DFT results

The (100) surface plane of Li2TlMnBr6 [No. 2] (10.4 Å thick layer) was studied in HSEsol, where its magnetization M equals 0.40 μB per atom.
The (10-10) surface of Hf2AlB6 [P6/mmm] (9.2 Å film) was studied in mBEEF, where its DOS near EF (about ±0.2 eV) equals 0.337 states/eV per atom.
Within BLYP, the (10-10) surface plane of La2RuIr3 [No. 194] (14.1 Å thick layer) (remark: doubtful: it includes the strain energy of another functional's geometry) is found to have an E_surf of 1.25 J m⁻².
Within DFT-r2SCAN, the (100) surface plane of SrPdMnGe2 [No. 119] (4.3 Å thick layer) is found to have a DOS near EF (about ±0.2 eV) of 0.517 states/eV per atom, a spin polarization around the Fermi energy of 6.15 % and a highest spin moment of any atom of 3.921 μ_B.
Within PET-OMAD-S (machine-learned potential), a Sn_In center (site 1 of 7) in Ti5In11 [No. 99] (on 1 of 22 sublattice sites) is found to have a substitution energy of 0.04 eV.
A V_Pt^0 center in Ru3PtGa4 [No. 166] (pure-element reservoirs, 32-atom supercell) was studied in OFR2 (remark: doubtful: it includes the strain energy of another functional's geometry), where its defect formation energy equals 2.02 eV.
Within DFT-r2SCAN, In3Ga3As2Sb4 [Pmm2] is found to have a cell length a of 4.378 Å, a b lattice parameter of 4.385 Å and a cell length c of 18.62 Å.
SrCa3SiGe [Pm] was studied in LAK (remark: doubtful: it includes the strain energy of another functional's geometry), where its formation energy equals -0.52 eV/atom.